First-principles data

α-cristobalite SiO2(101) slab with 4.9 single Si–OH groups per square nanometer of surface, reaction O-AlBr2* + NH3 → O-AlBr(NH2)* + HBr (co-reactant's ligand exchange; following O-H* + AlBr3 → O-AlBr2* + HBr; the grafted Al is bonded to one O and one OH of the surface), computational cell spanning 1.63 nm^2 / rev-vdW-DF2//r2SCAN+rVV10 (remark: not checked against measurements; includes a rearrangement of the surface) / adsorption energy before reaction (negative if bound) -1.15 eV
GaAs(110) surface without adsorbates, reaction AsH2C(CH3)3(g) → AsHC(CH3)3* + H* (dissociative adsorption; AsHC(CH3)3 goes to the Ga atom and H to the As atom) at two top atoms that face each other across a trough (bare Ga and bare As), 1.35 nm² simulation cell / r2SCAN+rVV10 (remark: not checked against measurements) / adsorption energy before reaction (negative if bound) -1.02 eV / reaction energy (from the separated reactants to the product) -0.52 eV
bare Ge(111), with adatoms and rest atoms (2×2), etch step XeF2(g) → 2 F (each on 1 Ge) + Xe (near the surface, with no covalent bond to it) (XeF2 breaking its Xe-F bond), 1.66 nm² cell / r2SCAN+rVV10 (remark: not checked against measurements) / adsorption energy before reaction (negative if bound) -0.37 eV / reaction energy (from the separated reactants to the product) -5.22 eV
bare 2×1-reconstructed diamond(100) with symmetric dimers, etch step XeF2(g) → F (on 1 C) + XeF (on 1 C) (XeF2 breaking its Xe-F bond), lateral cell size: 1.01 nm² / RPBE//r2SCAN+rVV10 (remark: not checked against measurements; its electronic state is in doubt; r2SCAN+rVV10's magnetism here may be an artefact) / adsorption energy before reaction (negative if bound) 0.21 eV / reaction energy (from the separated reactants to the product) -1.61 eV